First-principles data

Calculations on C7H6ClNO5 (space group P-1, No. 2) with r2SCAN+rVV10 yield a theoretical Eg^dir of 2.43 eV.
Calculations on MnVF5 (space group C2/c) with HSE06 hybrid DFT yield a theoretical Eg^dir of 3.45 eV.
Calculations on Ni5V2O8(OH)4 (space group C2/m, No. 12) with HSE06 hybrid DFT yield a theoretical Eg^dir of 3.92 eV.
Calculations on AgCu5Cl12 (space group P-1) with HSE06 hybrid DFT yield a theoretical Eg^dir of 1.77 eV.
Calculations on C9H7FeO4 (space group P-1, No. 2) with HSE06 hybrid DFT yield a theoretical Eg^dir of 3.19 eV and a theoretical Eg^SOC of 3.16 eV.
Calculations on C4H21NO6 (space group P21/m, No. 11) with HSE06 hybrid DFT yield a theoretical Eg^dir of 6.25 eV and a theoretical Eg^SOC of 6.13 eV.
With r2SCAN+rVV10, we obtain for Cs4AuBr2Cl (space group P2/m, No. 10) a theoretical Eg^dir of 3.75 eV and a theoretical Eg^SOC of 3.58 eV.
With HSE06 hybrid DFT, we obtain for CdAuO2 (space group P-1, No. 2) a theoretical Eg^dir of 2.58 eV, a theoretical Eg^SOC of 2.16 eV and a theoretical minimum direct band gap with spin-orbit coupling of 2.53 eV.
Calculations on EuAgTiO4 (space group Pbcm) with HSE06 hybrid DFT yield a theoretical Eg^dir of 3.03 eV.
With HSE06 hybrid DFT, we obtain for Ca2BiH (space group P4/nmm, No. 129) a theoretical Eg^dir of 1.78 eV, a theoretical Eg^SOC of 0.46 eV and a theoretical minimum direct band gap with spin-orbit coupling of 1.39 eV.
Calculations on CsCaScF6 (space group Imma) with HSE06 hybrid DFT yield a theoretical Eg^dir of 8.39 eV and a theoretical Eg^SOC of 8.37 eV.
With HSE06 hybrid DFT, we obtain for CrRhGeO6 (space group P42nm, No. 102) a theoretical Eg^dir of 0.09 eV.
With HSE06 hybrid DFT, we obtain for Na2TlVCl6 (space group P1, No. 1) a theoretical Eg^dir of 2.72 eV and a theoretical Eg^SOC of 2.61 eV.
Calculations on weberite-type Y3TaO7 (space group C2221, No. 20) with GW (G0W0@r2SCAN) yield a theoretical Eg^dir of 6.11 eV, a renormalisation factor Z at the valence-band maximum of 0.77, a quasi-particle pole strength at the conduction band bottom of 0.81, a theoretical Eg^SOC of 5.76 eV and a theoretical minimum direct band gap with spin-orbit coupling of 6.00 eV.
With HSE06 hybrid DFT, we obtain for KCaBO3 (space group C2/m, No. 12) a theoretical Eg^dir of 4.76 eV and a theoretical Eg^SOC of 4.76 eV.
With r2SCAN meta-GGA, we obtain for Ba2LaBiO6 (space group R-3, No. 148) a theoretical Eg^dir of 2.81 eV and a theoretical Eg^SOC of 2.72 eV. Experimentally, Ba2LaBiO6 (monoclinic double perovskite, C2/m) has an optical gap of 1.77 eV (powder, diffuse reflectance). Experimentally, Ba2LaBiO6 (phase not stated) has an optical gap of 1.77 eV (powder, diffuse reflectance).